Calculated properties

a learned potential, on slabs that it relaxed and DFT didn't predicts that SrPtSb [P-6m2] has a mean surface energy of the equilibrium shape, from slabs that a learned potential relaxed and DFT didn't of 0.94 J/m², a share of the equilibrium shape on its main form of face, from slabs that a learned potential relaxed and DFT didn't of 58 %, a flatness of the equilibrium shape, from slabs that a learned potential relaxed and DFT didn't of 1.06, an elongation of the equilibrium shape, from slabs that a learned potential relaxed and DFT didn't of 1 and a sphericity of the equilibrium shape, from slabs that a learned potential relaxed and DFT didn't of 0.95. r²SCAN predicts that Be24C9N4 [P-3m1] has a magnetic moment of 0.00 μB/atom. r2SCAN, against HSE06's band edges gives a Li atom occupying a Zn lattice site (Li_Zn) in Zn3Cs2S4 [Ibam] a defect's donor level, below the conduction-band bottom of 3.22 eV, a defect's acceptor level, above the valence-band top of 0.83 eV and a defect's deepest level, from the nearer band edge of 0.83 eV. r²SCAN gives SnNi16Y6Ge6 [Fm-3m] a magnetic moment of 0.00 μB/atom. r2SCAN+rVV10 predicts that TiTaO4 [P2/m] (remark: the magnetic order is undecided) has a largest atomic moment of 0.64 μB and a magnetisation of 0.16 T. r²SCAN gives Sc3ZrNbSnB8Bi [P3m1] a density of 6.27 g/cm³, a cohesive energy of 6.07 eV/atom and a states at Fermi level of 0.239 per eV per atom. r²SCAN gives Rh6Bi4O19 [P1] a density of 7.98 g/cm³, an energy above competing phases of 106 meV/atom, a cohesive energy of 4.26 eV/atom and a states at Fermi level of 0.35 per eV per atom. PBE0 predicts that GaY5Si6O21 [C2] has a theoretical band gap of 7.14 eV.